First-principles data

formula & space group & method & bulk modulus K [GPa] \\
\hline
In3AsP2 & No. 9 & r²SCAN & 65 \\
NbTe5 & Cmcm & r2SCAN+rVV10 & 22 \\
La3RhSb & Pnma & r2SCAN+rVV10 & 50 \\
Cr5Si & No. 164 & r²SCAN & 118 \\
PmNiGa3 & I4mm & r²SCAN & 98 \\
RbNbN2 & No. 61 & r²SCAN & 51 \\
Ba4Ag4Si2Te9 & Pbam & r²SCAN & 36 \\
AgBS2 & I-42d & r²SCAN & 99 \\
Zr2BS & No. 194 & r²SCAN & 148 \\
Sc5Sn & No. 63 & r²SCAN & 65 \\
ZrNbO4 & C2/m & r²SCAN & 182 \\
Ti16C5N3 & R-3m & r²SCAN & 148 \\
BaSr3Ti4O12 & No. 123 & r2SCAN+U & 184 \\
Zr2TiO6 & No. 136 & r2SCAN+rVV10 & 224 \\
Mg2CoTa2O8 & C2/c & r2SCAN+U & 118 \\
AlIrO4 & No. 65 & r²SCAN & 250 \\
LiMnTiO4 & No. 15 & r2SCAN+U & 123 \\
Cs3Ag2F6 & No. 15 & r2SCAN+rVV10 & 36 \\
Mo3N2 & R-3m & r²SCAN & 339 \\
FeSn2 (iron distannide) & No. 70 & r²SCAN & 77 \\
Li4F3 & No. 129 & r²SCAN & 37 \\
KLuO2 & No. 166 & r²SCAN & 96 \\
Pd3Se2 & No. 63 & r²SCAN & 128 \\
ThAl3 & No. 194 & GGA-PBEsol & 91 \\
normal spinel magnesium orthostannate & - & r²SCAN & 158 \\
Mn11Pd21 & No. 123 & GGA-PBEsol & 173 \\
ZnInAsSe & No. 160 & r2SCAN+rVV10 & 61 \\
Ba2CdSe3 & No. 62 & GGA-PBEsol & 40 \\
NiAlW2O8 & No. 1 & r2SCAN+U & 205 \\
Ca2TcN3 & No. 15 & r²SCAN & 120 \\
Mn2Pd4AlSn & No. 123 & r²SCAN & 146 \\
HfB (hafnium monoboride) & No. 166 & r²SCAN & 179 \\